Computed values

formula, space group, system, functional, remark, result
bare Mo(110), -, "reaction Ti(NMe2)4 → Ti(NMe2)3* + NMe2* (Ti(NMe2)4 = tetrakis(dimethylamido)titanium), 1.12 nm² cell", r2SCAN+rVV10, -, Ti–N separation at the saddle point for the bond that breaks 2.62 Å; lower limit on the imaginary-mode wavenumber at the TS 67 cm⁻¹
α-Al2O3, No. 167, "germanium replacing aluminum (GeAl), in its lowest form at each charge", HSE, not checked against measurements, "P_min (q = -1, EF at VBM), lowest principal value of the elastic dipole tensor Pij (P > 0 for expansion) 9.3 eV; middle eigenvalue of the elastic dipole tensor, charge state -1, EF at the valence band maximum (positive for lattice expansion) 26.0 eV; largest principal value of the elastic dipole tensor in charge state -1 with the Fermi level at the VBM (positive for lattice expansion) 26.0 eV"
SiC, No. 216, "P_Si at the (111) intrinsic stacking fault, charge +1", HSE06 on r2SCAN geometries (VASP), not checked against measurements; uncertain by about 0.01 eV from the potential step across the fault, "dopant segregation energy at the site closest to the fault plane, taken from the side of the polar fault with the lower dopant energy, negative values meaning segregation is favored 0.163 eV; minimum segregation energy over sites near the planar fault, for the side of the polar fault on which the defect has the lower energy, negative if bound to the fault 0.020 eV"
O-enriched TiN(001)/monoclinic HfO2(010)/TiN(001) heterostructure (O excess of 7.5 nm⁻²), -, Hf atom (bonded to 7 O at 2.01 to 2.23 Å; 3.4 Å from the defect's centre; 3.7 Å into the monoclinic HfO2(010) from the electrode's outer plane) at La on Hf's site (3.0 Å into the monoclinic HfO2(010) from the electrode's outer plane) in a stack, PBEsol ΔSCF on r2SCAN geometries, atoms' shifts narrowly missed their lab check; one small model of the interface; includes a wider rearrangement of the stack; the frozen core made Hf's shifts 21% too large in test molecules, "defect-induced shift in the Hf 4f binding energy of the same atom -0.70 eV; Hf 4f core-level shift in the initial-state approximation, with respect to the same atom in the absence of the defect -0.74 eV; final-state (screening) contribution to the Hf 4f binding energy shift relative to the same atom in the defect-free structure 0.04 eV"
rhombohedral Bi2Te3, R-3m, interstitial Al, DD-RSH-CAM, a lower state may be missing; this method missed its lab check, most positive stable charge 3 e; lowest stable net charge 0.00 e
TaNI* + HI* formation from Ta(HI)NI* on the (10-11) plane of ε-TaN with a terminating N layer, -, -, r2SCAN+rVV10//rev-vdW-DF2, the same calculation in rev-vdW-DF2 missed its lab check, transition-state energy relative to the adsorbed reactant 0.50 eV
CC(O)O(ads) → CO2(ads) + C(ads) on Rh(211), -, -, harmonic transition-state theory on RPBE//rev-vdW-DF2, -, "log10 of the forward rate constant in s⁻¹ at 200 °C 6.2; log10 of the forward rate constant in s⁻¹ at 300 °C 7.6; log10 of the forward rate constant in s⁻¹ at 400 °C 8.6; log₁₀(k_−1/s⁻¹), reverse step, per site with θ = 1 for each reacting adsorbate, T = 300 °C 7.0"
bixbyite In2O3, No. 206, "beryllium replacing indium (BeIn), on the 24d site with 6 O neighbours at a mean 2.19 Å", HSE, -, "shortest Be–O bond length, q = -1 1.61 Å; Δr(Be) from the lattice site, q = -1 0.84 Å"
low-density non-crystalline InGaZnO4 (mass density 5.53 g/cm³), -, "O atom (bonded to 1 In, 1 Ga and 1 Zn; 3.36 Å from the defect) at interstitial H (charge -1; as H on metal; nearest metals In at 1.7 Å, Zn at 2.7 Å, In at 2.7 Å, Zn at 3.9 Å and Ga at 3.9 Å)", HSE06 on r2SCAN geometries, "such values missed their lab check; a learned potential made the glass; usually not the lowest form at this charge; includes a lasting rearrangement of the glass; the sign means little, as η is near 1", ¹⁷O NMR quadrupolar coupling parameter C_Q 5.40 MHz
Ru at the Cu(111)/TaN(0001) coincidence interface with N-terminated WC-type TaN, -, "substituting on the most open Cu site, one solute atom per 0.66 nm², matched at 4:3 surface cells, rotated by 30°, TaN strained by -0.6% and -0.6%", r²SCAN, "not checked against measurements; an idealized interface, with no sites tried inside the TaN", "solute binding energy relative to a substitutional site in bulk Cu, negative if bound 0.05 eV"
Chevrel phase LiMo6Se8, R-3, r2SCAN structure, LAK + Boltzmann transport with a constant relaxation time, the same calculation in r2SCAN missed its lab check on Hall coefficients for a constant mean free path; the mean Hall coefficient's sign depends on the scattering that is assumed, "ordinary RH (B ∥ a, B → 0, 295 K) -1.69 ×10⁻¹⁰ m³/C; low-field ordinary RH (295 K, H ∥ c) 2.64 ×10⁻¹⁰ m³/C; ordinary RH at 295 K (low-field limit, directional average, negative if electron-like) -0.248 ×10⁻¹⁰ m³/C"
the reaction CH3CCH* → CH3C* + CH* on Al/Ni-terminated NiAl(110), -, -, RPBE//rev-vdW-DF2, not checked against measurements, reaction energy with each species adsorbed separately 0.72 eV